Calculated properties

| Formula | Space group | Functional | Result |
|---|---|---|---|
| Ni2TiSi | Fm-3m, No. 225 | MACE-MPA-0 (machine-learned potential) | lowest optical-branch frequency at the BZ center (negative for an imaginary mode) 139.1 cm-1 |
| Rb2AuF | R-3m | PBEsol | lowest optical-branch frequency at the BZ center (negative for an imaginary mode) 56.01 cm-1; mean clamped-ion dielectric constant 3.612; n∞ (orientational average) 1.900; ne − no -0.245 |